Computed values

When Sc2AuAgO4 [R-3m, no. 166] is calculated with HSE06, the formation energy is -2.35 eV per atom. We ran r2SCAN on Fe2ThSiP [P4/mmm, no. 123] and found that its D_calc is 8.60 g cm⁻³, its ΔE vs. competing phases is 116 meV per atom, its cohesive energy of the solid is 5.38 eV per atom and its density of states at the Fermi level is 0.47 per eV per atom. We ran RPBE on the (201) surface of InPt2Th2 [P4/mbm, no. 127] and found that its final-state energy EFS for CH4 dissociation (adjacent fragments, RPBE) is 0.76 eV. We ran r2SCAN on the (210) surface of B2 RuSi and found that its electron work function is 4.72 eV.